Simulation summary

PBE0-D3(BJ)//ωB97X-D3(BJ) gives SiFBr2⁺ formation from gas-phase SiFClBr2 (e⁻ + SiFClBr2 → SiFBr2⁺ + Cl + 2e⁻) (remark: not checked against measurements) a thermodynamic threshold energy at 0 K of 12.57 eV.
r2SCAN-D4//ωB97X-D3(BJ) predicts that (CH3)2CHNC(CH3)2⁺ formation from gas-phase NiPr2 (e⁻ + NiPr2 → (CH3)2CHNC(CH3)2⁺ + H + 2e⁻) (parent molecule: diisopropylaminyl radical) (remark: not checked against measurements) has a thermodynamic threshold energy at 0 K of 9.16 eV.
B2GP-PLYP-D3(BJ)//ωB97X-D3(BJ) predicts that the gas-phase dissociative electron attachment e⁻ + ZnMe(iPr) → Zn(iPr)⁻ + CH3 (remark: not checked against measurements) has a thermodynamic threshold energy at 0 K of 2.17 eV.
RPBE ΔSCF on r2SCAN+rVV10 geometries gives a surface Si atom (bonded to 4 Ni and Si, and to O of the adsorbate; 0.1 Å above the adsorbate-free surface's top heavy atom) beside reacted AlMe2(OiPr) (split into C4H10AlO (on Ni and Si) and CH3 (on Si)) on clean NiSi(010) slab (Miller indices referred to the Pnma cell with b shortest) (0.44 nm⁻² coverage) (remark: its lab check passed, but had no case like this; the thin slab distorts; the surface is metastable, as it has a lower form; other products may be lower) a BE(Si 2p3/2) relative to the Fermi edge with single-line experimental calibration of 100.09 eV and a Si 2p3/2 CLS relative to the substrate component of 0.41 eV.